Computed values

With PBEsol, we obtain for Mo substituting for Sc in rock-salt ScSe (Fm-3m) (1 in 16) a density of states within about 0.4 eV of the Fermi level of 0.613 states/eV per atom. With r2SCAN+rVV10, we obtain for HfMn3Pt12 (P4/mmm) a density of states within about 0.4 eV of the Fermi level of 0.638 states/eV per atom, a spin polarisation near the Fermi level of 17.62 % and a largest spin moment on one atom of 4.180 μB. With PBEsol, we obtain for neutral Vac_Sn in tetragonal Sn₂CdTe₃ (I4/mmm) (30 atoms per supercell) a density of states within about 0.4 eV of the Fermi level of 0.297 states/eV per atom. With TM, we obtain for neutral Vac_C in cubic In₂Ni₆C (Fm3̄m) (36 atoms per supercell) a density of states within about 0.4 eV of the Fermi level of 0.511 states/eV per atom. Calculations on Cd substituting for Al (3-fold site) in Ba2Sr3Al5Sn (P-6m2) (1 in 20) with HSE12s (remark: doubtful) yield a density of states within about 0.4 eV of the Fermi level of 0.306 states/eV per atom. Calculations on a neutral F interstitial in BaOsFeO6 (P312) (27-atom cell) with PBEsol yield a density of states within about 0.4 eV of the Fermi level of 0.379 states/eV per atom, a spin polarisation near the Fermi level of -48.50 %, a net spin moment of the cell of 4.912 μB and a largest spin moment on one atom of 2.552 μB. Calculations on a neutral O interstitial in Gd2Ir2O7 (Fd-3m) (44-atom cell) with BEEF-vdW yield a density of states within about 0.4 eV of the Fermi level of 0.418 states/eV per atom, a spin polarisation near the Fermi level of 1.81 %, a net spin moment of the cell of 56.08 μB and a largest spin moment on one atom of 6.754 μB. Calculations on Mg_Ti in tetragonal Co₃Ru₃WTi (P4̄m2) (1 in every 4 substituted) with HISS yield a density of states within about 0.4 eV of the Fermi level of 0.600 states/eV per atom. With vdW-DF3-opt1, we obtain for monoclinic Ta₅C₂N₃ (Cm) a density of states within about 0.4 eV of the Fermi level of 0.459 states/eV per atom. With PBEsol, we obtain for tetragonal Al₄CuPd₂ (P4/mmm) a density of states within about 0.4 eV of the Fermi level of 0.301 states/eV per atom. With rev-vdW-DF2, we obtain for neutral Hᵢ in tetragonal PtMo₂Ti₃ (P4/mmm) (24 atoms per supercell) a density of states within about 0.4 eV of the Fermi level of 0.912 states/eV per atom. With HSE06, we obtain for neutral Ge_Zn (5-fold site) in tetragonal Zn₃PtSr₂Ge₄ (P4̄m2) (30 atoms per supercell) a density of states within about 0.4 eV of the Fermi level of 0.254 states/eV per atom. With PBEsol, we obtain for orthorhombic Al₄Ir₇RuTi₄ (Amm2) (middle one of the dopant pairs) a density of states within about 0.4 eV of the Fermi level of 0.302 states/eV per atom and an interaction energy of the pair (negative for attraction) of -0.042 eV. With PBEsol, we obtain for neutral Pb_Zr (17-fold site) in hexagonal Pb₃Zr₅O (P6₃/mcm) (36 atoms per supercell) a density of states within about 0.4 eV of the Fermi level of 0.528 states/eV per atom. Calculations on Fe substituting for Ru (next to 8 Al) in TiTa2Ru5Al2 (P4/mmm) (4% Fe) with PBEsol yield a density of states within about 0.4 eV of the Fermi level of 0.452 states/eV per atom. With rev-vdW-DF2, we obtain for tetragonal Mo₄W₂Ta (I4mm) a density of states within about 0.4 eV of the Fermi level of 0.483 states/eV per atom. With r2SCAN+rVV10, we obtain for orthorhombic NiCrZnO₄ (Imma) a density of states within about 0.4 eV of the Fermi level of 0.349 states/eV per atom, a spin polarisation near the Fermi level of 99.79 % and a largest spin moment on one atom of 2.318 μB. Calculations on L10 IrNb with r2SCAN+rVV10+SOC yield a density of states within about 0.4 eV of the Fermi level of 0.813 states/eV per atom. With vdW-DF2, we obtain for W_Zr (14-fold site) in trigonal IrZr₆Te₂ (P31m) (1 in every 18 substituted) a density of states within about 0.4 eV of the Fermi level of 0.719 states/eV per atom. With PBEsol, we obtain for tetragonal Ni₉Co₂Rh (P4/mmm) a density of states within about 0.4 eV of the Fermi level of 1.434 states/eV per atom, a spin polarisation near the Fermi level of -59.64 % and a largest spin moment on one atom of 1.786 μB. Calculations on B_C in hexagonal ZnHf₂C (P6₃/mmc) (1 in every 8 substituted) with r²SCAN yield a density of states within about 0.4 eV of the Fermi level of 0.542 states/eV per atom. With r²SCAN, we obtain for MgYSc4Se8 (R3m) a density of states within about 0.4 eV of the Fermi level of 0.539 states/eV per atom. Calculations on Ag_Pd (site 2 of 2) in hexagonal NiPd₄Co₃ (P6̄m2) (Ag doping level: 2.78%) with r²SCAN yield a density of states within about 0.4 eV of the Fermi level of 0.973 states/eV per atom, a spin polarisation near the Fermi level of -71.51 %, a net spin moment of the cell of 74.97 μB and a largest spin moment on one atom of 2.246 μB. Calculations on a neutral Pd vacancy (next to 8 Pd, 2 W and 2 Zn) in WPd6Zn (P4/mmm) (32-atom cell) with PBEsol yield a density of states within about 0.4 eV of the Fermi level of 0.499 states/eV per atom. With MS-B86bl, we obtain for B1 HfN a density of states within about 0.4 eV of the Fermi level of 0.302 states/eV per atom. With SG4, we obtain for neutral Vac_Nb in orthorhombic NiNbTi (Ima2) (24 atoms per supercell) a density of states within about 0.4 eV of the Fermi level of 1.138 states/eV per atom. Calculations on Sn_Ge in tetragonal Y₄Ge₂N (I4/mmm) (1 in every 10 substituted) with HSE06 yield a density of states within about 0.4 eV of the Fermi level of 0.547 states/eV per atom. Calculations on neutral Vac_Sr in tetragonal Ir₄MgSr₂Sb₃ (P4̄m2) (30 atoms per supercell) with r²SCAN yield a density of states within about 0.4 eV of the Fermi level of 0.481 states/eV per atom. Calculations on hexagonal InZr₄N₃ (P6₃/mmc) with BEEF-vdW yield a density of states within about 0.4 eV of the Fermi level of 0.291 states/eV per atom. Calculations on a neutral Ni-on-Rh antisite (site 1 of 3) in Nb2Rh3Ni3 (Pmmm) (32-atom cell) with HSE06 yield a density of states within about 0.4 eV of the Fermi level of 0.330 states/eV per atom. With r²SCAN, we obtain for Cd_Pt in CuAu-type PtNi (Cd doping level: 25%) (remark: doubtful) a density of states within about 0.4 eV of the Fermi level of 0.962 states/eV per atom, a spin polarisation near the Fermi level of -49.72 %, a net spin moment of the cell of 3.217 μB and a largest spin moment on one atom of 0.658 μB. Calculations on Pd_Si in tetragonal Ni₂HfSi₂ (I4/mmm) (Pd doping level: 10%) with rev-vdW-DF2 yield a density of states within about 0.4 eV of the Fermi level of 0.608 states/eV per atom.